Simulation summary

Bi2Ge2O7 (No. 12)
functional: B3PW91
calculated Eg: 3.5 eV

RbNaBe2P2 (P4mm)
functional: PBEsol
lowest zone-center optical phonon frequency (negative if imaginary): 95.22 cm-1

layered perovskite Sr2VO4
functional: MACE-MPA-0 (machine-learned potential)
lowest zone-center optical phonon frequency (negative if imaginary): 94.61 cm-1

LaScCu2O2Te2 (No. 99)
functional: optPBE-vdW
lowest zone-center optical phonon frequency (negative if imaginary): 37.31 cm-1

RbNbS2 (No. 187), constrained to the KNbS2 lattice
functional: SCAN
calculated Eg: 0.8 eV

Sc6IrRuPt4 (No. 12)
functional: HSE06
remark: doubtful: the cells may differ in a second way, such as a distortion that only some of them made, so their differences needn't come from the stated change
average DOS within approximately ±0.4 eV of the Fermi level: 0.405 states/eV per atom
energy relative to the composition-weighted average of Sc3RuPt2 and Sc3IrPt2 in their P-3m1 forms: 1.365 meV/atom

FeGa (No. 221)
functional: rSCAN
average DOS within approximately ±0.2 eV of the Fermi level: 1.008 states/eV per atom
mean magnitude of the group velocity on the Fermi surface: 3.592 10⁵ m/s
DOS spin polarization near EF: -72.12 %
largest local spin magnetic moment μ_spin: 2.391 Bohr magnetons

Zr2Sn (No. 139)
functional: PBEsol
K0: 111 GPa

Ti2MoPt (No. 225)
functional: SCAN
calculated Eg: 0.0 eV

CsKPdGe2 (No. 187)
functional: rev-vdW-DF2
K0: 17 GPa

NaAgSeTe2 (No. 15)
functional: GW (G0W0 from r2SCAN)
remark: doubtful
calculated Eg: 0.5 eV

Sc2In2AlN5 (R-3m), at 1.5 GPa
functional: PET-OMat-S+D3(BJ) (machine-learned potential)
average lattice thermal conductivity at room temperature: 9.284 W/m·K
lattice thermal conductivity κ⊥ (normal to c) at room temperature: 9.971 W/m·K
phonon thermal conductivity along the c-axis at room temperature: 7.911 W/m·K
average κL at room temperature (isotopically pure): 9.292 W/m·K